First-principles data

Within HISS, the (101) surface of Zr2TiZn3 (space group P4/mmm) (6.1 Å film) is found to have a work function of 3.72 eV.
Within DFT-PBEsol, Sc2Mn2CSi2 (space group I4/mmm) is found to have a bulk modulus of 158 GPa.